Simulation summary

- Si2SO3 (space group Cc, No. 9), ordering with P1 symmetry, 54% of pairs unlike: SevenNet-l3i5 (machine-learned potential) E_rel (reference: C2 ordering, 54% unlike pairs) -2.911 meV/atom